With DFT (r2SCAN), we obtain for YFeGe (I4/mmm) an interband ε2 (3 eV) of 11 and an interband ε2 (5 eV) of 8.5.